DFT results

- InGaZnO₄ (amorphous), O atom (neighbours Ga at 1.91 Å (which has 4 O), In at 2.21 Å (4 O), In at 2.33 Å (6 O), In at 2.42 Å (6 O); 1.95 Å from the defect) at an O vacancy (charge +2; the missing O was bonded to 3 In and 1 Zn; nearest metals In at 2.2 Å, Zn at 2.3 Å, In at 2.4 Å, In at 2.6 Å and Ga at 3.1 Å): DFT (r2SCAN) (remark: such values missed their lab check; a learned potential made the glass; the sign means little, as η is near 1) quadrupole coupling C_Q of ¹⁷O -1.53 MHz, field-gradient asymmetry η 0.84
- amorphous SiO2 with 4.1 OH per nm², Si atom (in C7H8OSi; bonded to O and C, and to 2 O of the surface) of the adsorbed product of the step O-H* + O-SiPh(OMe)2* → (O)2SiPh(OMe)* + MeOH (earlier: SiPh(OMe)3 binds at O-H and loses OMe as MeOH), coverage 0.69 per nm²: r2SCAN ΔSCF on r2SCAN+rVV10 geometries (remark: its lab check passed, but had no case like this; one small patch, and a learned potential made the glass; the surface is metastable, as it has a lower form; the product may have lower forms) core-level Si 2p3/2 binding energy (from the vacuum level of the adsorbate-free surface, calibrated to one measured line) 108.08 eV, core-level Si 2p3/2 binding-energy shift (relative to the substrate's own line) -0.78 eV, initial-state part of the Si 2p3/2 shift (relative to the substrate's own line) -0.60 eV, final-state (screening) part of the Si 2p3/2 shift (relative to the substrate's own line) -0.18 eV